Calculated properties

| formula | system | theory | remark | energy difference from the polar Pca2_1 film, E − E_film(Pca2_1) [meV per formula unit] |
|---|---|---|---|---|
| orthorhombic antipolar HfO2 (space group No. 61, Pbca) containing gadolinium on 6.25% of its cation sites and charge-balancing oxygen vacancies on 1.56% of its O sites | εxx = εyy = +3% referred to the polar phase's (111) plane, this phase's own lowest-energy orientation, one SQS realization, Hf30Gd2O63 | HSE06 on r2SCAN+rVV10 geometries | not checked against measurements | -2.4 |